First-principles data

NaBaHfBiO<sub>6</sub> [F-43m, No. 216] by DFT (PBE) (remark: doubtful) → average nearest-neighbor distance ⟨d<sub>NN</sub>⟩ 2.254 Å, a 8.374 Å, average of the 6 shortest interatomic distances from the Hf site 2.072 Å